Computed values

| formula | space group | functional | formation energy [eV/atom] |
|---|---|---|---|
| Y4MnN5 | Pmmn | r2SCAN | -1.65 |